HSE06 run on Y₂Pt₄CuGe₃ (P4̄m2), point defect Ptᵢ×, 30-site supercell, all Δμ = 0 relative to the elemental phases (remark: doubtful: it includes the strain energy of another functional's geometry) finished: defect formation enthalpy ΔHf = 0.5 eV
HSE06 run on Mg2IrAl3 (P63/mmc), neutral Ir-on-Al antisite, 36-atom cell, from the pure elements (remark: doubtful: it includes the strain energy of another functional's geometry) finished: defect formation enthalpy ΔHf = -1.0 eV
r2SCAN run on Mo₂RuAl₅ (P4/mmm), point defect Vac_{Al}× (next to 8 Al and 4 Mo), 32-site supercell, all Δμ = 0 relative to the elemental phases finished: defect formation enthalpy ΔHf = 1.5 eV
HSE06 run on Ir2CoGa4 (R-3m), neutral Ir-on-Co antisite, 28-atom cell, from the pure elements (remark: doubtful: it includes the strain energy of another functional's geometry) finished: defect formation enthalpy ΔHf = -0.9 eV
PET-OMAD-S (machine-learned potential) run on orthorhombic perovskite barium metaplumbate, point defect Xeᵢ×, 30-site supercell, all Δμ = 0 relative to the elemental phases finished: defect formation enthalpy ΔHf = 7.0 eV
PBEsol run on MgZr₃Pt₂PdIn₂ (Cm), point defect Zrᵢ×, 27-site supercell, all Δμ = 0 relative to the elemental phases finished: defect formation enthalpy ΔHf = 3.3 eV
SCAN+rVV10 run on Hf₂TiGeO₈ (P2), point defect Vac_{Hf}× (site 2 of 2), 36-site supercell, all Δμ = 0 relative to the elemental phases (remark: doubtful: it includes the strain energy of another functional's geometry) finished: defect formation enthalpy ΔHf = 16.6 eV
PET-OMAD-S (machine-learned potential) run on MgHg₃Se₂Te₂ (Pmm2), point defect Cuᵢ×, 32-site supercell, all Δμ = 0 relative to the elemental phases finished: defect formation enthalpy ΔHf = 0.8 eV
MACE-MPA-0 (machine-learned potential) run on YRuZn₂ (I4/mmm), point defect Y_{Zn}×, 32-site supercell, all Δμ = 0 relative to the elemental phases finished: defect formation enthalpy ΔHf = 1.2 eV
MS0 run on TaMoSe4, neutral Mo-on-Ta antisite in a sheet, 36-atom cell, from the pure elements (remark: doubtful: it includes the strain energy of another functional's geometry) finished: defect formation enthalpy ΔHf = 0.4 eV
PET-OMat-S (machine-learned potential) run on Ti₃Mo₂Co (P4/mmm), point defect Vac_{Mo}×, 24-site supercell, all Δμ = 0 relative to the elemental phases finished: defect formation enthalpy ΔHf = 1.8 eV
SOGGA run on BaZn3Ga (I4mm), neutral Ba vacancy, 25-atom cell, from the pure elements (remark: doubtful: it includes the strain energy of another functional's geometry) finished: defect formation enthalpy ΔHf = 3.4 eV
PBEsol run on Cd₅ZnSTe₅ (Pmm2), point defect Vac_{Te}× (site 2 of 5), 24-site supercell, all Δμ = 0 relative to the elemental phases finished: defect formation enthalpy ΔHf = 2.5 eV
PET-OMAD-S (machine-learned potential) run on Ge₇S₃SeTe₃ (P1), point defect Sᵢ×, 70-site supercell, all Δμ = 0 relative to the elemental phases (remark: doubtful) finished: defect formation enthalpy ΔHf = 0.4 eV
MACE-MPA-0 (machine-learned potential) run on Zr₂Ni₄GaSb (P3̄m1), point defect Vac_{Ga}×, 32-site supercell, all Δμ = 0 relative to the elemental phases finished: defect formation enthalpy ΔHf = 3.2 eV
MACE-MPA-0 (machine-learned potential) run on BaGdO3 (R-3c), neutral Gd vacancy, 30-atom cell, from the pure elements finished: defect formation enthalpy ΔHf = 12.9 eV